At the GGA-PBEsol level, the (110) surface of CaLa [P4/nmm] (7.9 Å film) shows a WF of 2.91 eV. According to HISS, Mo substituting for Ga (4-fold site) in alpha-Ga4GeO8 [C2/m] (with 8.33% molybdenum) has a calculated largest Eg near the Fermi energy of 3.001 eV, a calculated energy gap between occupied and unoccupied states of 2.169 eV, a net magnetic moment of the simulation cell (spin only) of 1 μB and a highest spin magnetic moment among all atomic sites of 0.588 μB. At the MS-PBEl level, CoPdTiZr [P4mm] (remark: doubtful: it includes the strain energy of another functional's geometry) shows a formation energy from the elements of -0.50 eV per atom. According to vdW-DF3-opt1, Au4Ca2O7S [P1] (short dopant–dopant distance) (remark: doubtful: it includes the strain energy of another functional's geometry) has a defect–defect interaction energy (negative if attractive) of -0.448 eV. At the N12 level, the (110) surface plane of AgMgSn [I4/mmm] (6.8 Å slab) (remark: doubtful: it includes the strain energy of another functional's geometry) shows a specific surface energy of 0.77 J m⁻². According to HSE, S substituting for O (next to 2 As and 1 Ru) in AsO4Ru [I41md] (on 1 of 16 sublattice sites) has a D(E) averaged from about 0.4 eV below to about 0.4 eV above EF of 0.191 states/eV per atom. At the vdW-DF3-opt2 level, the (10-10) surface plane of F6Tl2Zr [P-3m1] (15.8 Å slab) (remark: doubtful: it includes the strain energy of another functional's geometry) shows a specific surface energy of 0.22 J m⁻². According to DFT-LDA, neutral antisite Sb on the Al sublattice in ordered Ga0.8Al0.2Sb [I-4m2] (relative to the pure elements, supercell of 50 atoms) (remark: doubtful: it includes the strain energy of another functional's geometry) has an E_form of 1.57 eV.